Simulation summary

Formula	Case	Functional	Remark	Anharmonic wavenumber estimated from a Morse potential [cm-1]
OH-terminated α-cristobalite SiO2(101) with 4.9 single Si-OH groups per nm²	band of the O-H stretch of weakly hydrogen-bonded OH bonded to Si (one mode per cell) at the reacting site before the step Hf-O-H* + ZnEt2 → Hf-O-ZnEt* + C2H6 (earlier: HfCl4 binds at O-H and loses Cl as HCl, then H2O replaces the grafted group's Cl with OH, releasing HCl (three times)), simulation cell of 1.6 nm²	r2SCAN+rVV10	such values missed their lab check in r2SCAN+rVV10; rough for a hydrogen-bonded group	3586
fully OH-covered Si-face 4H-SiC(0001) surface (one OH on each surface Si)	band of the O-H stretch of hydrogen-bonded OH bonded to Hf and Si (the lower in wavenumber of 2 such; one mode per cell) at the reacting site after the step O-H* + Hf(NMe2)4 → O-Hf(NMe2)3* + HNMe2, simulation cell of 1.0 nm²	r2SCAN+rVV10	an idealized termination; the product may have lower forms; rough for a hydrogen-bonded group	3214
hydroxylated alpha-Al2O3 (0001) carrying 15.3 × 10¹⁴ bridging OH/cm²	band of the O-H stretch of hydrogen-bonded OH bonded to two Al (the lower in wavenumber of 2 such; one mode per cell) at the reacting site before the step O-H* + O-Hf(OH)3* → (O)2Hf(OH)2* + H2O (earlier: HfCl4 binds at O-H and loses Cl as HCl, then H2O replaces the grafted group's Cl with OH, releasing HCl (three times)), simulation cell of 1.4 nm²	r2SCAN+rVV10	such values missed their lab check in r2SCAN+rVV10; rough for a hydrogen-bonded group	3365
a-InGaZnO4 (6.9 OH/nm²)	band of the O-H stretch of hydrogen-bonded OH bonded to Al, Ga and In (one mode per cell) at the reacting site after the step O-H* + O-AlMe2* → (O)2AlMe* + CH4 (earlier: AlMe3 monomer binds at O-H and loses Me as CH4), simulation cell of 1.2 nm²	r2SCAN+rVV10	such values missed their lab check in r2SCAN+rVV10; one small patch, and a learned potential made the glass; noisy force constants; the product may have lower forms; rough for a hydrogen-bonded group	2865
(0001)-oriented β-Si3N4 with 6.0 OH and 6.0 NH surface species per nm²	band of the N-H stretch of hydrogen-bonded NH bonded to two Si (one mode per cell) at the reacting site before the step O-H* + Hf(NMe2)4 → O-Hf(NMe2)3* + HNMe2, simulation cell of 1.5 nm²	r2SCAN+rVV10	such values missed their lab check in r2SCAN+rVV10; rough for a hydrogen-bonded group	3240
zinc-blende ZnS(110), with one H2S for each top Zn, a third of them split into SH and H	band of the less bonded S-H stretch of hydrogen-bonded SH2 bonded to Zn (the higher in wavenumber of 2 such; one mode per cell) at the reacting site after the step S-H* + SiMe3(NMe2) → S-SiMe3* + HNMe2, 1.2 nm² cell	r2SCAN+rVV10	the product may have lower forms; rough for a hydrogen-bonded group	2367